Simulation summary

tungsten disilicide (WSi2) (I4/mmm, No. 139), W excess of 0.2 at.% by PBEsol + dilute-defect thermodynamics (remark: the same calculation in r2SCAN missed its lab check on diffusion in compounds; may not be converged with the cell's size) -> effective activation energy at 300 °C of diffusion by the Si vacancy, formation plus migration (along c) 1.91 eV, effective activation energy at 300 °C of diffusion by the W vacancy, formation plus migration (along c) 12.06 eV, effective activation energy at 300 °C of diffusion by the Si interstitial, formation plus migration (along c) 9.51 eV